DFT (PBEsol) predicts that rhombohedral LaAlO3 (R-3c) (remark: without LO-TO splitting) has a top optical phonon of 755 cm⁻¹.